Calculated properties

uncovered Ta(110) surface, reaction WCl4* → WCl3* + Cl* (further dissociation; following WCl5 → WCl4* + Cl*; the grafted W is bonded to four Ta of the surface), surface cell area 1.23 nm² / r2SCAN+rVV10 (remark: the starting surface has a lower form) / R(W-Cl) in the transition-state geometry, bond broken 2.56 Å / lower bound on the imaginary frequency of the transition state 30 cm⁻¹
uncovered Al(111) surface, reaction WCl4* → WCl3* + Cl* (further dissociation; following WCl5 → WCl4* + Cl*; the grafted W is bonded to four Al of the surface), surface cell area 1.10 nm² / r2SCAN+rVV10 (remark: the saddle may be that of another motion) / R(W-Cl) in the transition-state geometry, bond broken 4.28 Å / lower bound on the imaginary frequency of the transition state 60 cm⁻¹